NH2/NH-terminated β-Si3N4(0001) (6.0 NH2 nm⁻², 6.0 NH nm⁻²), band of the antisymmetric deformation of CH3 bonded to C (mixed with the scissor of CH2 bonded to two C; 3 modes per cell) at the reacting site after the step N-H* + Si(nPr)(OMe)3 → N-Si(nPr)(OMe)2* + MeOH, 1.5 nm² cell / r²SCAN+rVV10 (remark: the product may have lower forms) / band composition (share of the assigned motion) 54 %
bare Ir(111) surface, band of the umbrella of CH3 bonded to N (mixed with the antisymmetric deformation of CH3 bonded to Si; 2 modes per cell) at the reacting site after the step SiMe3* → SiMe2* + Me* (earlier: SiMe3(NMe2) dissociates at its bond to NMe2), 1.0 nm² cell / r²SCAN+rVV10 (remark: the product may have lower forms) / band composition (share of the assigned motion) 58 %
bare W(110) surface, band of the skeletal bend at CH bonded to two C and two W (mixed with the W-C stretch of CH bonded to two C and W; one mode per cell) at the reacting site after the step RuCp2 → Ru(C5H5)* + C5H5*, 1.1 nm² cell / r²SCAN+rVV10 (remark: the product may have lower forms) / band composition (share of the assigned motion) 41 %
α-cristobalite SiO2(101) with a single-silanol density of 4.9 nm⁻², band of the skeletal bend at CH bonded to two C and Ru (mixed with the antisymmetric Ru-C stretch of CH bonded to two C and Ru; the lower in wavenumber of 2 such; 2 modes per cell) at the reacting site before the step O-Ru(C5H5)* + H2O → O-Ru(OH)* + CpH (earlier: RuCp2 binds at O-H and loses Cp as CpH), 1.6 nm² cell / r²SCAN+rVV10 / band composition (share of the assigned motion) 59 %
amorphous InGaZnO4 surface carrying 6.9 × 10¹⁴ OH/cm², band of the bend of OH bonded to Ga and In (the lower in wavenumber of 2 such; one mode per cell) at the reacting site after the step O-Si(SiCl3)Cl2* + H2O → O-Si(SiCl3)Cl(OH)* + HCl (earlier: Si2Cl6 binds at O-H and loses Cl as HCl; SiCl3 = trichlorosilyl), 1.2 nm² cell / r²SCAN+rVV10 (remark: one small patch, and a learned potential made the glass; the product may have lower forms) / band composition (share of the assigned motion) 56 %
bare Ru(0001) surface, band of the skeletal bend at CH bonded to two C, Pt and Ru (the lower in wavenumber of 2 such; one mode per cell) at the reacting site after the step Pt(MeCp)Me3 → C9H15Pt* + H* (Pt(MeCp)Me3 dissociates at a C-H bond of the ring's methyl), 1.0 nm² cell / r²SCAN+rVV10 (remark: the product may have lower forms) / band composition (share of the assigned motion) 60 %
hydroxylated monoclinic HfO2(-111) with terminal and bridging OH densities of 2.3 and 2.3 nm⁻² respectively, band of the twist of CH2 bonded to C and Ga (mixed with the rock of CH3 bonded to C; the higher in wavenumber of 2 such; one mode per cell) at the reacting site after the step O-H* + GaEt3 → O-GaEt2* + C2H6, 1.3 nm² cell / r²SCAN+rVV10 (remark: the product may have lower forms) / band composition (share of the assigned motion) 44 %
hydroxylated α-Al2O3(0001) (15.3 bridging OH/nm²), band of the bend of OH bonded to two Al and Hf (the lower in wavenumber of 2 such; 2 modes per cell) at the reacting site after the step O-H* + HfBr4 → O-HfBr3* + HBr, 1.4 nm² cell / r²SCAN+rVV10 (remark: the product may have lower forms) / band composition (share of the assigned motion) 78 %
hydrogen-terminated diamond (111) surface with one H on each surface C, band of the skeletal bend at N bonded to two C and Hf (mixed with the skeletal bend at Hf bonded to C and three N; symmetric Hf-N stretch of N bonded to two C and Hf; one mode per cell) at the reacting site after the step C-H* + Hf(NMe2)4 → C-Hf(NMe2)3* + HNMe2, 0.9 nm² cell / r²SCAN+rVV10 (remark: the product may have lower forms) / band composition (share of the assigned motion) 24 %
bare buckled-dimer Si(100)-p(2×2) surface, band of the N-C stretch of CH2 bonded to C and N (mixed with the N-C stretch of CH3 bonded to N; the higher in wavenumber of 2 such; 2 modes per cell) at the reacting site after the step Hf(NEtMe)4 → Hf(NEtMe)3* + NEtMe*, 1.2 nm² cell / r²SCAN+rVV10 (remark: the product may have lower forms) / band composition (share of the assigned motion) 45 %
bare Rh(111) surface, band of the bend of CH bonded to two C and Rh (mixed with the C-C stretch of CH bonded to two C and Rh; the 4th highest in wavenumber of 6 such; one mode per cell) at the reacting site after the step RuCp2 → Ru(C5H5)* + C5H5*, 1.0 nm² cell / r²SCAN+rVV10 (remark: the product may have lower forms) / band composition (share of the assigned motion) 48 %
(10-10) surface of AlN with one NH2 group bonded to each outermost aluminum and one hydrogen atom to each outermost nitrogen, band of the antisymmetric Hf-N stretch of NH2 bonded to Hf (2 modes per cell) at the reacting site before the step N-H* + N-Hf(NH2)3* → (N)2Hf(NH2)2* + NH3 (earlier: HfCl4 binds at N-H and loses Cl as HCl, then NH3 replaces the grafted group's Cl with NH2, releasing HCl (three times)), 0.9 nm² cell / r²SCAN+rVV10 (remark: less sure, as it couples to atoms that were held) / band composition (share of the assigned motion) 41 %